[PBEsol+DMFT] MnIrCoSn in F-43m, +2% uniaxial strain along [110], other dimensions held: largest long-lived d-shell local moment in the paramagnetic state = 3.735 μB, largest instantaneous d-shell magnetic moment = 3.863 μB
[PBEsol+DMFT] La4Ni8AgHgSb6 in I-42m: largest long-lived d-shell local moment in the paramagnetic state = 0.061 μB, largest instantaneous d-shell magnetic moment = 0.958 μB, quasiparticle mass renormalization = 1.218